ordered Ca4Sn0.5Ge0.5P (space group I4/mmm, no. 139), external pressure of 2 GPa
functional: LDA
lowest zone-centre optic mode frequency (negative when imaginary): 84.86 cm^-1

GaGeP (space group P3m1), +3% shear strain between [0001] and [11-20]
functional: HSE06
lowest zone-centre optic mode frequency (negative when imaginary): 66.30 cm^-1